First-principles data

[DFT (r2SCAN)] amorphous InGaZnO4, O atom (neighbours Zn at 1.94 Å (which has 5 O), Ga at 2.00 Å (5 O), Zn at 2.05 Å (4 O), In at 2.11 Å (6 O); 2.43 Å from the defect) at interstitial H (charge -1; as H on metal; nearest metals Zn at 1.7 Å, Ga at 1.9 Å, In at 3.0 Å, In at 3.3 Å and Zn at 3.4 Å) (remark: such values missed their lab check; a learned potential made the glass; usually not the lowest form at this charge): quadrupole coupling C_Q of ¹⁷O = -2.28 MHz, field-gradient asymmetry η = 0.67